Simulation summary

Ba<sub>2</sub>LiNaAs<sub>2</sub> (#189) | DFT-PBE | heat of formation: -0.90 eV/atom
GaSc<sub>3</sub>N<sub>4</sub> (#123) | DFT-r2SCAN | heat of formation: -1.65 eV/atom
Fe<sub>2</sub>LaGe<sub>2</sub> (#139) | DFT-PBEsol | heat of formation: -0.52 eV/atom
In<sub>2</sub>Pb<sub>2</sub>O<sub>5</sub> (#46) | DFT-PBEsol | heat of formation: -1.32 eV/atom
NiDyGe (#62) | DFT-PBE | heat of formation: -0.80 eV/atom
Li2MoO4 (Fd-3m) | DFT-PBEsol | heat of formation: -2.22 eV/atom [experiment: Li2MoO4 (hexagonal, R-3): formation enthalpy -1521 kJ/mol]
NaCl-type barium monosulfide | DFT-r2SCAN | heat of formation: -2.43 eV/atom [experiment: formation enthalpy -460.2 kJ/mol (298.15 K)]
SnTi<sub>2</sub>Ba<sub>3</sub>O<sub>9</sub> (#65) | DFT-r2SCAN (remark: doubtful: it includes the strain energy of another functional's geometry) | heat of formation: -3.10 eV/atom
ZrSc<sub>2</sub>PbO<sub>6</sub> (#155) | MACE-MPA-0 (machine-learned potential) | heat of formation: -2.93 eV/atom
CuAg<sub>3</sub>Cl<sub>4</sub> (#166) | DFT-PBE | heat of formation: -0.39 eV/atom
Mo<sub>2</sub>WTaS<sub>8</sub> (#156) | PBE+D3(BJ) | heat of formation: -1.02 eV/atom
Sn<sub>2</sub>SiGeO<sub>8</sub> (#82) | DFT-PBEsol | heat of formation: -1.92 eV/atom
AgAl (#129) | DFT-PBE (remark: doubtful: it includes the strain energy of another functional's geometry) | heat of formation: -0.06 eV/atom
SnTi<sub>2</sub>Pb<sub>3</sub>O<sub>9</sub> (#6) | DFT-PBE | heat of formation: -2.02 eV/atom
W2S3Se (P-6m2), P-6m2 order with 20% unlike pairs | r2SCAN+D3(BJ) | heat of formation: -0.88 eV/atom
Pd<sub>2</sub>LaP<sub>2</sub> (#139) | DFT-PBE (remark: doubtful: it includes the strain energy of another functional's geometry) | heat of formation: -0.97 eV/atom
GaAl<sub>2</sub>NP<sub>2</sub> (#156) | PET-OMat-S (machine-learned potential) | heat of formation: -0.44 eV/atom
SnSeTe (#186) | rev-vdW-DF2 | heat of formation: -0.09 eV/atom
MoSn<sub>3</sub>S<sub>8</sub> (#187) | SevenNet-0 (machine-learned potential) (remark: doubtful: it includes the strain energy of another functional's geometry) | heat of formation: -0.30 eV/atom
PbPd<sub>2</sub>V (#225) | PET-OMat-S (machine-learned potential) (remark: not the ground state) | heat of formation: -0.01 eV/atom
Ga<sub>2</sub>BP<sub>3</sub> (#156) | MACE-MPA-0 (machine-learned potential) | heat of formation: -0.17 eV/atom
KH<sub>2</sub>OCl (#63) | DFT-PBEsol | heat of formation: -1.45 eV/atom
InCe<sub>3</sub> (#221) | DFT-r2SCAN (remark: doubtful: it includes the strain energy of another functional's geometry) | heat of formation: -0.29 eV/atom
cubic zirconium(IV) oxide (#225) | DFT (LDA) (remark: doubtful: it includes the strain energy of another functional's geometry) | heat of formation: -3.80 eV/atom [experiment: ZrO2 (α, P21/c): formation enthalpy -1094 kJ/mol, or -3.7799 eV/atom (298 K)]